When Cu(Ti) in rutile titanium dioxide (charge -1, spin 1, about D2h symmetry, nucleus: Ti with 6 O at 1.92 to 2.00 Å, 3.54 Å from the atom with the most spin, mean of 4 alike) is calculated with DD-PBE0 on HSE06 geometries (remark: not checked against measurements), the ⁴⁷Ti quadrupolar coupling constant is -19.5 MHz.